DFT results

According to r2SCAN meta-GGA, hexavanadium tridecaoxide [Fmmm, #69] has an incompressibility of 184 GPa.

According to r2SCAN meta-GGA, RbYTe2 [P63/mmc] has an incompressibility of 30 GPa.

According to r2SCAN meta-GGA, Ga3ZnTi5 [P63/mcm, #193] has an incompressibility of 124 GPa.

According to r²SCAN+U, RbGdW2O8 [C2/c] has an incompressibility of 101 GPa.